Simulation summary

[DFT-r2SCAN] Cu2CaSi2 (space group I4/mmm), (103) surface: electron work function = 3.9 eV
[DFT-r2SCAN] HfTiInN (space group P-3m1), (10-10) surface: surface energy γ = 1.5 J m-2
[r2SCAN+rVV10] Pd3S8 (space group R-3), (3-1-21) surface: surface energy γ = 0.7 J m-2
[RPBE] Sn3FeMn2 (space group Cmmm), (001) surface: adsorption energy of atomic hydrogen at the GGA-RPBE level = -0.47 eV, adsorption energy of atomic nitrogen at the GGA-RPBE level = -0.62 eV, RPBE adsorption energy of H relative to that of N = 0.15 eV
[r2SCAN+rVV10] Th2AgZn3 (space group Pmm2): formation energy = -0.2 eV atom⁻¹
[DFT-r2SCAN] Mo3OsTi4Cu24Se32 (space group I-42m): formation energy = -0.5 eV atom⁻¹
[DFT-PBEsol] Ac3Ca (space group P63/mmc): modulus of rigidity = 14 GPa, tensile modulus = 36 GPa
[DFT-r2SCAN] KAu2Cd3 (space group C2/m), neutral K vacancy: net magnetic moment of the vacancy supercell relative to the pristine supercell = 0.00 μB
[the study of adsorption in BEEF-vdW (on RPBE's structures)] PdNi2Si4 (space group R-3m), (10-11) surface: BEEF-vdW ensemble uncertainty in the H adsorption energy = 0.11 eV, BEEF-vdW uncertainty in the adsorption energy of CO = 0.16 eV, BEEF-vdW error estimate for the adsorption energy of H relative to that of CO = 0.22 eV
[r2SCAN+rVV10] Sc4GeSe3 (space group R-3m): modulus of rigidity = 51 GPa, tensile modulus = 128 GPa
[r2SCAN+rVV10] ScAsS (space group Pnma), (100) surface: ionization energy = 5.8 eV
[DFT-r2SCAN] Au7Cu5 (space group C2/m), (001) surface: surface energy γ = 1.0 J m-2
[DFT-HSE06] Ga4C3 (space group R-3m): calculated direct band gap = 2.13 eV, calculated SOC-corrected band gap = 1.09 eV, density = 6.06 g/cm³, decomposition energy (negative if stable) = 494 meV/atom
[DFT-r2SCAN] AlSrSiN3 (space group P21): V/N = 12 A^3/atom
[r2SCANh] RhSn7O16 (space group R-3): calculated bandgap energy = 1.2 eV
[r2SCAN+rVV10] W7AgSe16 (space group Cm): formation energy = -0.4 eV atom⁻¹
[DFT-r2SCAN] Ni2FeB (space group Pnma): largest local moment = 2.76 μB, μ_0M_s = 1.01 T, abs((N_↑ − N_↓)/(N_↑ + N_↓)) at EF = 39 %, energy advantage of parallel spin alignment over the best alternative arrangement = 34 meV per magnetic atom
[r2SCANh] La3BiO6 (space group R-3), no spin: V/N = 18 A^3/atom
[DFT-r2SCAN] C14 Fe2Mo: V/N = 13 A^3/atom
[r2SCAN, against HSE06's band edges] Ag6SiO8S (space group I41/amd), S-site P: acceptor ionization energy ΔEA from the valence band edge = 0.08 eV, trap depth of the deepest defect level, relative to the nearest band edge = 0.08 eV
[DFT-r2SCAN] Sn4Ag4Ba3 (space group Immm): density = 6.62 g/cm³, decomposition energy (negative if stable) = 22 meV/atom, cohesive energy (E_coh) = 3.28 eV atom⁻¹, density of states at the Fermi energy = 0.47 per eV per atom
[DFT-HSE06] antiperovskite BiCa3N (space group Pm-3m): calculated direct band gap = 1.03 eV, calculated SOC-corrected band gap = 0.61 eV
[r2SCANh] CuGaTeS (space group Cc): formation energy = -0.5 eV atom⁻¹
[DFT-r2SCAN] FeNi4Zn3 (space group P4/mmm), (001) surface: ΔE_ads of undissociated H2S at the r²SCAN level = -0.77 eV
[DFT-r2SCAN] Zr2Nb3Re (space group R-3m), (01-15) surface: surface energy γ = 2.4 J m-2
[DFT-r2SCAN] LuSr4Ba11O16 (space group I4/mmm), (301) surface: surface energy γ = 0.5 J m-2
[DFT-r2SCAN] Ni8Co4Fe (space group C2/m): bulk modulus B = 215 GPa
[DFT-r2SCAN] Ga2Li2GeS6 (space group Fdd2): net magnetic moment μ = 0.0 μB/atom
[r2SCAN+rVV10] Bi2TeS5 (space group Cmcm): density = 4.81 g/cm³, decomposition energy (negative if stable) = 122 meV/atom, cohesive energy (E_coh) = 3.03 eV atom⁻¹
[DFT-r2SCAN] Mg36Ir17Ag (space group P4/mmm): V/N = 17 A^3/atom
[DFT-r2SCAN] TaYGe (space group P4/nmm), (001) surface: electron work function = 2.3 eV
[r2SCAN+rVV10] AlTl7Sb8 (space group F-43m): V/N = 36 A^3/atom